r2SCAN+U predicts that Li₃MnSb₄O₁₂ (space group P1, No. 1) has an occupation n_2p per O atom of 5.0 and an oxygen 2p band centre (filled states only, Fermi level at zero) of -5.57 eV.
r²SCAN gives the 119Sn Mössbauer parameters of BaMg₂Zn₂Sn₂ (space group R3̄m, No. 166) a tin isomer shift referenced to SnO₂ or CaSnO₃ of 2.02 mm/s, a Sn quadrupole splitting of 0.52 mm/s, an EFG Vzz (Sn) of -6.32 ×10²¹ V/m² and an EFG asymmetry parameter η at the Sn site of 0.00.
r²SCAN gives Mg₂MoPd₉ (space group P4/mmm, No. 123) a Mo quadrupolar coupling magnitude of 0.760 MHz and a highest-frequency Mo NQR line of 0.228 MHz.
r²SCAN gives URu₂Si₂ (space group I4/mmm, No. 139) a ⟨ε2^inter⟩ (800–2500 nm) of 27.
r2SCAN+rVV10 gives MgGa₂Br₈ (space group C2/c, No. 15) a first-neighbor distance r(Ga–Br) of 2.28 Å and a first-neighbor distance r(Mg–Br) of 2.66 Å.
r2SCAN+rVV10 predicts that Ba₂CeZnS₅ (space group Cmc2₁, No. 36) has an occupied Zn 3d band center relative to the valence band maximum of -5.94 eV, an occupation n_3p per S atom of 5.0 and an occupied S 3p band center relative to the valence band maximum of -1.56 eV.
r²SCAN predicts that PtAu3 (space group I4/mmm) has an absorptive part of the interband relative permittivity at 0.5 eV of 14, an absorptive part of the interband relative permittivity at 0.75 eV of 17, an absorptive part of the interband relative permittivity at 1 eV of 32, an absorptive part of the interband relative permittivity at 1.25 eV of 23, an absorptive part of the interband relative permittivity at 1.5 eV of 19 and an absorptive part of the interband relative permittivity at 2 eV of 16.
r²SCAN predicts that La₃CoSn (space group P1̄, No. 2) (remark: metallic, and in good metals electrons carry most of the heat) has a K/G of 2.41, a longitudinal speed of sound of 3.15 km s⁻¹, a vt of 1.63 km s⁻¹, a Debye sound velocity vD of 1.82 km s⁻¹, a T_Debye of 177 K and a minimum lattice thermal conductivity κ_min of 0.38 W m-1 K-1.
r2SCAN+rVV10 predicts that Na₃Ho₂ScSe₆ (space group C2/m, No. 12) has an electron density-of-states effective mass of 1.4 mₑ, a conduction band effective density of states Nc at 300 K of 4e+19 per cm³, a CB1–CB2 separation of 0.30 eV, an effective hole mass of 0.67 mₑ, a hole DOS effective mass of 1.4 mₑ and a Nv at 300 K of 4e+19 per cm³.
r²SCAN gives Ba₂Au₃InAl₄ (space group P4̄m2, No. 115) an In quadrupolar coupling magnitude of 241 MHz and a highest-frequency In NQR line of 40.2 MHz.
r²SCAN predicts that TiCr₃Ge₂C₂ (space group P3m1, No. 156) has an average Bader charge of Ti of 1.51 e, an average Bader charge of Cr of 1.11 e, an average Bader charge of Ge of -0.74 e and an average Bader charge of C of -1.68 e.
r²SCAN predicts that TiTaNb₂ (space group P4/mmm, No. 123) has a Ta quadrupolar coupling magnitude of 429 MHz, a highest-frequency Ta NQR line of 91.9 MHz, an EFG Vzz (Nb) of -4.40 ×10²¹ V/m², an EFG asymmetry parameter η at the Nb site of 0.74, a Nb quadrupolar coupling magnitude of 34.0 MHz and a highest-frequency Nb NQR line of 5.41 MHz.